DFT results

Calculations on Tl4AgGaTe4 in P-42m (temperature: 300) with Boltzmann equation in r2SCAN yield a mean fractional phonon linewidth at T = 300 K from r²SCAN Boltzmann transport calculations of 62.41 %.
Calculations on K3NaMg2Si2O8 in Pca21 (temperature: 300) with Boltzmann equation in r2SCAN+rVV10 yield a mean fractional phonon linewidth at T = 300 K from r²SCAN Boltzmann transport calculations of 7.30 % and a fractional contribution of intermode tunnelling to κph at T = 300 K from the phonon Boltzmann equation in r2SCAN of 77.00 %.
With Boltzmann equation in r2SCAN, we obtain for Sc3Al5O12 in Ia-3d a mean fractional phonon linewidth at T = 300 K from r²SCAN Boltzmann transport calculations of 2.58 %.
With Boltzmann equation in r2SCAN, we obtain for CrIrTeO6 in P42nm (temperature: 300) a mean fractional phonon linewidth at T = 300 K from r²SCAN Boltzmann transport calculations of 0.87 % and a fractional contribution of intermode tunnelling to κph at T = 300 K from the phonon Boltzmann equation in r2SCAN of 1.68 %.
With Boltzmann equation in r2SCAN, we obtain for CuMg14AlO16 in Pmmm a mean fractional phonon linewidth at T = 300 K from r²SCAN Boltzmann transport calculations of 2.96 % and a directionally averaged lattice contribution to the thermal conductivity at 300 K (DFT, r2SCAN) of 9.3 W/(m K).
With Boltzmann equation in r2SCAN, we obtain for FeAl4N5 in I-4 (temperature: 300) a mean fractional phonon linewidth at T = 300 K from r²SCAN Boltzmann transport calculations of 0.24 % and a fractional contribution of intermode tunnelling to κph at T = 300 K from the phonon Boltzmann equation in r2SCAN of 0.12 %.
With Boltzmann equation in r2SCAN, we obtain for Tl2Pb2O3 in I213 (temperature: 300) a mean fractional phonon linewidth at T = 300 K from r²SCAN Boltzmann transport calculations of 8.46 %.
Calculations on CuCdGe3As5 in P1 (temperature: 300) with Boltzmann equation in r2SCAN+rVV10 yield a mean fractional phonon linewidth at T = 300 K from r²SCAN Boltzmann transport calculations of 1.07 % and a fractional contribution of intermode tunnelling to κph at T = 300 K from the phonon Boltzmann equation in r2SCAN of 1.36 %.